Computed values

| compound | space group | case | method | result |
|---|---|---|---|---|
| rhombohedral BaAl2GeO6 | R-3, no. 148 | - | r²SCAN | theoretical lowest direct bandgap 4.822 eV |
| tetragonal Nb4CrMoB4 | P4/m, no. 83 | with the lattice vectors of Nb4CrFeB4 | LDA | theoretical E_gap 0.0 eV |